Calculated properties

an independent-particle absorption spectrum (r2SCAN, shifted to HSE06's gap) predicts that Au3GdO6 (I4_1/a, tetragonal) (gap: HSE06, wavelength: 1064, thickness: 500) has a theoretical blueshift of the optical absorption onset from the electronic band gap of 0.39 eV, a refractive index at 1064 nm of 2.45 and a birefringence at 1064 nm of 0.202.